Computed values

Ca₂ZnGa₃Al₄ [P-4m2] by HISS → average DOS within approximately ±0.2 eV of the Fermi level 0.145 states/eV per atom
Mg₃TiRh₄ [P4/mmm] by HISS → average DOS within approximately ±0.2 eV of the Fermi level 0.277 states/eV per atom
Sc₃As₂S [Immm], -2% biaxial strain in the (100) plane by MS0 (remark: doubtful: the average over energy may be far from the value at the Fermi level itself, and can even change the other way) → average DOS within approximately ±0.2 eV of the Fermi level 0.274 states/eV per atom
Cr4Mg [I4/m] by HSE06 → average DOS within approximately ±0.2 eV of the Fermi level 0.505 states/eV per atom